Calculated properties

r²SCAN+rVV10 shifted to the HSE06 gap gives K3PmTb2Se6 in C2/m (remark: 4f levels left out) a lowest photon energy with direct absorption coefficient α_dir ≥ 1 μm⁻¹ of 3.39 eV, a calculated offset of the absorption onset above the band gap of 0.73 eV, a lowest photon energy with direct absorption coefficient α_dir ≥ 10 μm⁻¹ of 3.51 eV, a coefficient of direct absorption for 589 nm light of 0.00 per μm and an ideal solar cell efficiency η (thickness L = 0.5 μm, direct absorption) of 1.4 %.
DFT-r2SCAN gives Fe1 Rh1 Ta4 in P4/mcc a μ_0M_s of 0.094 T and a spin polarization at E_F of 2 %.
DFT-r2SCAN predicts that Al4 La3 in Immm has an interband part of Im ε(ω) at a photon energy of 3 eV of 8.8 and an interband part of Im ε(ω) at a photon energy of 5 eV of 9.1.
DFT-r2SCAN gives Ga1 Rh1 Sn1 in F-43m a rhodium 4d occupation number per atom of 8.5, a centroid of the occupied Rh 4d PDOS (E_F = 0) of -2.68 eV, a gallium 4s occupation number per atom of 1.2, a centroid of the occupied Ga 4s PDOS (E_F = 0) of -6.66 eV, a gallium 4p occupation number per atom of 2.0 and a centroid of the occupied Ga 4p PDOS (E_F = 0) of -3.71 eV.
DFT-r2SCAN gives Al8 Cu4 Ho1 in I4/mmm an average QTAIM charge of Ho of 1.37 e, an average QTAIM charge of Cu of -1.51 e and an average QTAIM charge of Al of 0.58 e.
DFT-r2SCAN gives In1 Mg3 in Pmmm an optical reflectivity R at 450 nm of 87 %, an optical reflectivity R at 550 nm of 86 %, an optical reflectivity R at 633 nm of 86 % and an optical reflectivity R at 650 nm of 86 %.
DFT-r2SCAN gives RuRhPt in Imm2 an unscreened Drude plasma energy of 6.89 eV, a minimum unscreened plasma energy over polarizations of 6.48 eV, a localized surface plasmon resonance quality factor −ε_1/ε_2 at 633 nm of 0.84, a solar absorptivity of the opaque material of 19 %, a visible light transmission (VLT) through a 10 nm film of 9 % and a hyperbolic bandwidth of 0.00 eV.
DFT-r2SCAN predicts that Cu1 Sn3 Zr5 in P6_3/mcm has an orbital-resolved DOS at E_F for Zr 4d (eV⁻¹ per Zr atom) of 1.15, an orbital-resolved DOS at E_F for Cu 3d (eV⁻¹ per Cu atom) of 0.11, an orbital-resolved DOS at E_F for Sn 5s (eV⁻¹ per Sn atom) of 0.012 and an orbital-resolved DOS at E_F for Sn 5p (eV⁻¹ per Sn atom) of 0.11.
DFT-r2SCAN gives Al7 Pd3 in Im-3m a palladium 4d occupation number per atom of 9.3, a centroid of the occupied Pd 4d PDOS (E_F = 0) of -4.48 eV, an aluminum 3p occupation number per atom of 2.0 and a centroid of the occupied Al 3p PDOS (E_F = 0) of -3.59 eV.
DFT-r2SCAN predicts that scheelite-type potassium perruthenate has a single-crystal elastic constant C11 of 39.3 GPa, a single-crystal elastic constant C12 of 22.9 GPa, a single-crystal elastic constant C13 of 17.1 GPa, a single-crystal elastic constant C33 of 38.6 GPa, a single-crystal elastic constant C44 of 14.3 GPa and a single-crystal elastic constant C66 of 17.2 GPa.
r²SCAN+rVV10 gives C10H10K2O8S2 in P2_1/c a shear modulus of 6.6 GPa, a Young modulus of 17.9 GPa, a Poisson ratio (ν) of 0.36, a density of 1.89 g/cc, a hydrostatic bulk modulus of 17.8 GPa and a universal anisotropy index A^U of 3.5.
r²SCAN+rVV10 shifted to the HSE06 gap gives Gd6RhCl10 in P-1 a refractive index at 589 nm for light polarized at 32° to a of 1.60, an index of refraction at 589 nm almost perpendicular to the ab-plane of 1.91 and a refractive index at 589 nm in a direction 27° from the b axis of 2.25.
r²SCAN+rVV10 gives Cr1 Ge1 O1 S1 in R3m an absolute value of the nuclear quadrupole coupling constant of germanium of 15.3 MHz, a highest-frequency Ge NQR line of 2.50 MHz, a principal EFG component V_zz at the O site of 4.59 ×10²¹ V/m², an asymmetry parameter of the electric field gradient at O of 0.15, an absolute value of the nuclear quadrupole coupling constant of oxygen of 2.84 MHz and a highest-frequency O NQR line of 0.849 MHz.
DFT-r2SCAN predicts that GdZnIn in P63/mmc has a mean imaginary dielectric constant ε₂ due to interband transitions at wavelengths of 800 to 2500 nm of 20.
r²SCAN+U predicts that N3 Ni1 O9 in Ima2 has a principal EFG component V_zz at the Ni site of -0.38 ×10²¹ V/m², an asymmetry parameter of the electric field gradient at Ni of 0.66, an absolute value of the nuclear quadrupole coupling constant of nickel of 1.49 MHz and a highest-frequency Ni NQR line of 0.799 MHz.
DFT-r2SCAN predicts that Ag6IF12 in R-3 has a nearest-neighbour I–F distance of 2.00 Å and a nearest-neighbour Ag–F distance of 2.22 Å.